Computed values

α-cristobalite SiO2(101) with 4.9 Q3 silanols (single Si-OH) per nm², reaction O-H* + Co(iPr-amd)2 → O-Co(iPr-amd)* + HiPr-amd (first ligand exchange; iPr-amd = N,N'-diisopropylacetamidinato), surface supercell of 1.63 nm²
functional: r²SCAN+rVV10
d(Co-O) of the new bond, product: 1.86 Å